Calculated properties

An ordered monolayer of the alcohol C12H26O (R-OH → RO* + ½ H2, R = dodecyl) on pristine Cu(111) (5.21 molecules per nm², 2 per cell) was studied in r²SCAN+rVV10 on rev-vdW-DF2 geometries (remark: not checked against measurements), where its energy of reaction per attached molecule starting from the unfunctionalised substrate and the gas (negative if downhill) equals -1.27 eV and its work function Φ of the uncoated substrate equals 4.95 eV.
Within optB88-vdW on rev-vdW-DF2 geometries, an ordered monolayer of the thiol C18H38S (R-SH → RS* + ½ H2, R = octadecyl) on bare (100) surface of TiN (3.74 molecules per nm², 1 per cell) (remark: not checked against measurements) is found to have an energy of reaction per attached molecule starting from the unfunctionalised substrate and the gas (negative if downhill) of -3.27 eV.
An ordered monolayer of the silanetriol C6H8O3Si (O-H* + R-Si(OH)3 → O-Si(OH)2R* + H2O, R = phenyl) on hydroxylated α-quartz SiO₂(0001) (9.7 geminal silanols/nm²) (4.87 molecules per nm², 2 per cell) was studied in BEEF-vdW on rev-vdW-DF2 geometries (remark: not checked against measurements; the silanes aren't cross-linked; includes a rearrangement of the surface), where its energy of reaction per attached molecule starting from the unfunctionalised substrate and the gas (negative if downhill) equals -0.23 eV.
An ordered monolayer of the phosphonic acid C4H11O3P (R-PO(OH)2 → RPO3H* + ½ H2, R = butyl) on pristine W(110) (3.54 molecules per nm², 1 per cell) was studied in rev-vdW-DF2 (remark: not checked against measurements), where its energy of reaction per attached molecule starting from the unfunctionalised substrate and the gas (negative if downhill) equals -2.94 eV, its monolayer formation energy per unit area from the uncoated surface and the gas (negative if favourable) equals -10.4 eV/nm² and its work function Φ of the uncoated substrate equals 5.10 eV.